DFT results

Crystal	Symmetry	Method	ΔHf [eV atom⁻¹]
triclinic TlCs4IBr4	P-1	GGA-PBE	-1.56